Calculated properties

crystal, case, functional, distance between the Mo and F atoms whose bond is broken in the reaction [Å], Mayer bond index of the Mo-F bond that the reaction cleaves, distance between the Al and C atoms whose bond is broken in the reaction [Å], Mayer bond index of the Al-C bond that the reaction cleaves, Mo–C distance (bond formed in the reaction) [Å], Mayer bond order of the Mo–C bond formed in the reaction
product-side complex on the gas-phase ligand-exchange pathway from MoOF4 + Al(C2H5)3 to MoO(C2H5)F3 + Al(C2H5)2F, singlet spin state, ωB97X-D3(BJ), 2.21, 0.32, 3.39, 0.00, 2.10, 1.14